First-principles data

According to HSE06 on r2SCAN geometries, a Ga atom (bonded to 4 O; 2.91 Å from the defect) at interstitial H (charge +1; as a hydroxyl; nearest metals Ga at 2.4 Å, Ga at 2.6 Å, In at 2.7 Å, In at 2.8 Å and Ga at 2.9 Å) in amorphous InGaZnO4 (cooled at 270 K/ps) (remark: such values missed their lab check; a learned potential made the glass) has a ⁷¹Ga quadrupolar coupling constant C_Q of 30.7 MHz. At the LAK on r2SCAN geometries level, a Ga atom (bonded to 5 O; to 4 O without the defect; 3.54 Å from the defect) at an O vacancy (charge +2; the missing O was bonded to 2 In and 2 Ga; nearest metals In at 2.2 Å, Ga at 2.2 Å, Ga at 2.3 Å, In at 2.4 Å and In at 3.0 Å) in amorphous In-Ga-Zn oxide (In:Ga:Zn = 3:2:1) (remark: such values missed their lab check; a learned potential made the glass; includes a lasting rearrangement of the glass) shows a ⁷¹Ga quadrupolar coupling constant C_Q of -20.8 MHz. According to LAK on r2SCAN geometries, a Ga atom (bonded to 4 O at 1.80 to 1.94 Å) in amorphous In-Ga-Zn oxide (In:Ga:Zn = 2:1:1) (defect-free, quenched sample 4) (remark: such values missed their lab check; a learned potential made the glass) has a ⁷¹Ga quadrupolar coupling constant C_Q of -30.4 MHz. At the LAK on r2SCAN geometries level, a Ga atom (bonded to 4 O at 1.84 to 1.94 Å) in gallium zinc oxide (amorphous, 5 Ga per 1 Zn) (melt-quench model no. 1, without defects) (remark: such values missed their lab check; a learned potential made the glass) shows a ⁷¹Ga quadrupolar coupling constant C_Q of -12.9 MHz. According to LAK on r2SCAN geometries, a Ga atom (bonded to 4 O; 3.02 Å from the defect) at interstitial H (charge +1; as a hydroxyl; nearest metals Zn at 2.3 Å, Zn at 2.4 Å, Zn at 2.5 Å, Zn at 2.7 Å and Zn at 3.0 Å) in gallium zinc oxide (amorphous, 1 Ga per 5 Zn) (remark: such values missed their lab check; a learned potential made the glass) has a ⁷¹Ga quadrupolar coupling constant C_Q of -20.4 MHz. According to HSE06 on r2SCAN geometries, a Ga atom (bonded to 5 O; 3.35 Å from the defect) at an O vacancy holding two H (charge +2; as one H on metal and a hydroxyl; the missing O was bonded to 2 In and 2 Ga; nearest metals Ga at 1.8 Å, Ga at 2.2 Å, In at 2.4 Å, In at 2.5 Å and Zn at 3.5 Å) in amorphous In-Ga-Zn oxide (In:Ga:Zn = 4:2:3) (remark: such values missed their lab check; a learned potential made the glass) has a ⁷¹Ga quadrupolar coupling constant C_Q of -18.0 MHz. At the HSE06 on r2SCAN geometries level, a Ga atom (bonded to 4 O; 3.24 Å from the defect) at an O vacancy (charge 0; the missing O was bonded to 1 In, 2 Ga and 1 Zn; nearest metals Ga at 1.6 Å, In at 1.6 Å, Zn at 1.9 Å, Ga at 3.2 Å and Ga at 3.2 Å) in amorphous In-Ga-Zn-O (In:Ga:Zn = 1:2:1) (remark: such values missed their lab check; a learned potential made the glass; includes a lasting rearrangement of the glass) shows a ⁷¹Ga quadrupolar coupling constant C_Q of 15.5 MHz. According to LAK on r2SCAN geometries, a Ga atom (bonded to 4 O; 3.53 Å from the defect) at an O vacancy (charge +2; the missing O was bonded to 1 In and 2 Ga; nearest metals Ga at 2.4 Å, In at 2.5 Å, Ga at 2.9 Å, Ga at 2.9 Å and Ga at 3.3 Å) in amorphous In-Ga-Zn-O (In:Ga:Zn = 1:4:1) (remark: such values missed their lab check; a learned potential made the glass) has a ⁷¹Ga quadrupolar coupling constant C_Q of 21.2 MHz. According to DFT (r2SCAN), a Ga atom (neighbours O at 1.86, 1.88, 1.90, 1.98 and 1.98 Å; nearest metal Ga at 2.88 Å; 3.92 Å from the defect) at an O vacancy (charge +2; the missing O was bonded to 2 In and 1 Ga; nearest metals In at 2.1 Å, In at 2.7 Å, Ga at 3.0 Å, Ga at 3.1 Å and Ga at 3.2 Å) in indium gallium oxide (amorphous, 1 In per 1 Ga) (remark: such values missed their lab check; a learned potential made the glass; includes a lasting rearrangement of the glass) has a ⁷¹Ga quadrupolar coupling constant C_Q of 11.4 MHz and an asymmetry parameter η of the electric field gradient tensor of 0.81. According to HSE06 on r2SCAN geometries, a Ga atom (bonded to 4 O; 3.28 Å from the defect) at an O vacancy holding one H (charge -1; as H on metal; the missing O was bonded to 1 Ga and 2 Zn; nearest metals Ga at 1.5 Å, Zn at 1.7 Å, Zn at 1.8 Å, Zn at 2.7 Å and Ga at 3.3 Å) in amorphous In-Ga-Zn-O (In:Ga:Zn = 1:3:6) (remark: such values missed their lab check; a learned potential made the glass; metals trap two of the electrons, and in HSE06 such forms are almost never as stable as charge +1) has a ⁷¹Ga quadrupolar coupling constant C_Q of 27.4 MHz. According to DFT (r2SCAN), a Ga atom (bonded to 4 O; 3.94 Å from the defect) at interstitial H (charge +1; as a hydroxyl; nearest metals Ga at 2.5 Å, Ga at 2.6 Å, In at 2.9 Å, In at 3.3 Å and Zn at 3.5 Å) in amorphous In-Ga-Zn-O (In:Ga:Zn = 1:3:2) (remark: such values missed their lab check; a learned potential made the glass) has a ⁷¹Ga quadrupolar coupling constant C_Q of 10.4 MHz and an asymmetry parameter η of the electric field gradient tensor of 0.61. According to DFT (r2SCAN), a Ga atom (bonded to 5 O at 1.84 to 2.14 Å) in amorphous In-Ga-Zn oxide (In:Ga:Zn = 1:1:2) (defect-free, quenched sample 3) (remark: such values missed their lab check; a learned potential made the glass) has a ⁷¹Ga quadrupolar coupling constant C_Q of -16.0 MHz and an asymmetry parameter η of the electric field gradient tensor of 0.72. At the LAK on r2SCAN geometries level, a Ga atom (bonded to 4 O; 2.80 Å from the defect) at interstitial H (charge +1; as a hydroxyl; nearest metals Ga at 2.4 Å, Zn at 2.5 Å, Zn at 2.6 Å, Ga at 2.8 Å and Zn at 3.1 Å) in gallium zinc oxide (amorphous, 1 Ga per 2 Zn) (remark: such values missed their lab check; a learned potential made the glass) shows a ⁷¹Ga quadrupolar coupling constant C_Q of -9.0 MHz. According to r2SCAN with semicore states, a Ga atom (bonded to 4 O at 1.81 to 1.90 Å) in amorphous In-Ga-Zn-O (In:Ga:Zn = 3:1:2) (melt-quench model no. 5, without defects) (remark: such values missed their lab check; a learned potential made the glass) has a ⁷¹Ga quadrupolar coupling constant C_Q of -14.2 MHz. According to LAK on r2SCAN geometries, a Ga atom (bonded to 4 O; 3.84 Å from the defect) at an O vacancy (charge +2; the missing O was bonded to 1 In and 2 Ga; nearest metals Ga at 2.1 Å, In at 2.1 Å, Ga at 2.2 Å, Ga at 2.6 Å and Ga at 3.4 Å) in indium gallium oxide (amorphous, 1 In per 2 Ga) (remark: such values missed their lab check; a learned potential made the glass; includes a lasting rearrangement of the glass) has a ⁷¹Ga quadrupolar coupling constant C_Q of 21.5 MHz. According to LAK on r2SCAN geometries, a Ga atom (neighbours O at 1.82, 1.83 and 1.85 Å; H at 1.63 Å; nearest metal Ga at 3.23 Å; 1.63 Å from the defect) at an O vacancy holding one H (charge +1; as H on metal; the missing O was bonded to 3 In and 1 Ga; nearest metals Ga at 1.7 Å, In at 2.2 Å, In at 2.5 Å, Ga at 3.3 Å and In at 3.4 Å) in amorphous In-Ga oxide (In:Ga = 3:1) (remark: such values missed their lab check; a learned potential made the glass) has a ⁷¹Ga quadrupolar coupling constant C_Q of -7.7 MHz and an asymmetry parameter η of the electric field gradient tensor of 0.54. At the HSE06 on r2SCAN geometries level, a Ga atom (bonded to 4 O; 2.97 Å from the defect) at interstitial H (charge -1; as a hydroxyl; nearest metals Ga at 2.4 Å, Zn at 2.5 Å, Zn at 2.6 Å, Ga at 2.8 Å and Ga at 3.0 Å) in amorphous In-Ga-Zn-O (In:Ga:Zn = 1:1:4) (remark: such values missed their lab check; a learned potential made the glass; it may ionize in a larger cell; metals trap two of the electrons, and in HSE06 such forms are almost never as stable as charge +1) shows a ⁷¹Ga quadrupolar coupling constant C_Q of -9.2 MHz. According to HSE06 on r2SCAN geometries, a Ga atom (neighbours O at 1.84, 1.85 and 1.87 Å; H at 1.64 Å; nearest metal Zn at 3.01 Å; 1.64 Å from the defect) at an O vacancy holding two H (charge +2; as one H on metal and a hydroxyl; the missing O was bonded to 1 In, 1 Ga and 1 Zn; nearest metals Zn at 1.7 Å, Ga at 2.0 Å, In at 2.8 Å, Zn at 3.3 Å and Zn at 3.3 Å) in amorphous In-Ga-Zn-O (In:Ga:Zn = 5:1:6) (remark: such values missed their lab check; a learned potential made the glass) has a ⁷¹Ga quadrupolar coupling constant C_Q of -15.8 MHz and an asymmetry parameter η of the electric field gradient tensor of 0.33. At the HSE06 on r2SCAN geometries level, a Ga atom (bonded to 4 O; 3.68 Å from the defect) at interstitial H (charge -1; as a hydroxyl; nearest metals Zn at 2.4 Å, Zn at 2.6 Å, In at 2.7 Å, In at 2.7 Å and Zn at 2.8 Å) in amorphous In-Ga-Zn-O (In:Ga:Zn = 2:1:3) (remark: such values missed their lab check; a learned potential made the glass; it may ionize in a larger cell; metals trap two of the electrons, and in HSE06 such forms are almost never as stable as charge +1; includes a lasting rearrangement of the glass) shows a ⁷¹Ga quadrupolar coupling constant C_Q of 21.2 MHz. According to DFT (r2SCAN), a Ga atom (bonded to 4 O; 2.97 Å from the defect) at interstitial H (charge -1; as H on metal; nearest metals Zn at 1.6 Å, Zn at 1.7 Å, Zn at 2.9 Å, In at 2.9 Å and Ga at 3.0 Å) in amorphous In-Ga-Zn-O (In:Ga:Zn = 5:1:3) (remark: such values missed their lab check; a learned potential made the glass; usually not the lowest form at this charge) has a ⁷¹Ga quadrupolar coupling constant C_Q of 15.4 MHz and an asymmetry parameter η of the electric field gradient tensor of 0.83. At the DFT (r2SCAN) level, a Ga atom (bonded to 5 O; 3.57 Å from the defect) at an O vacancy (charge 0; the missing O was bonded to 3 Ga; nearest metals Ga at 1.5 Å, Ga at 1.7 Å, Ga at 2.2 Å, Ga at 3.3 Å and Ga at 3.5 Å) in Ga$_{2}$O$_{3}$ in the amorphous phase (remark: such values missed their lab check; a learned potential made the glass) shows a ⁷¹Ga quadrupolar coupling constant C_Q of 8.2 MHz and an asymmetry parameter η of the electric field gradient tensor of 0.73. At the DFT (r2SCAN) level, a Ga atom (bonded to 4 O; 3.00 Å from the defect) at interstitial H (charge -1; as H on metal; nearest metals In at 1.8 Å, In at 2.0 Å, In at 2.9 Å, In at 3.0 Å and Ga at 3.0 Å) in amorphous In-Ga-Zn-O (In:Ga:Zn = 4:1:1) (remark: such values missed their lab check; a learned potential made the glass; usually not the lowest form at this charge) shows a ⁷¹Ga quadrupolar coupling constant C_Q of 16.9 MHz and an asymmetry parameter η of the electric field gradient tensor of 0.59. According to DFT (r2SCAN), a Ga atom (bonded to 4 O; 2.43 Å from the defect) at interstitial H (charge +1; as a hydroxyl; nearest metals Ga at 2.4 Å, Ga at 2.6 Å, In at 2.7 Å, Ga at 2.9 Å and Ga at 3.6 Å) in indium gallium oxide (amorphous, 1 In per 5 Ga) (remark: such values missed their lab check; a learned potential made the glass) has a ⁷¹Ga quadrupolar coupling constant C_Q of -21.6 MHz and an asymmetry parameter η of the electric field gradient tensor of 0.19.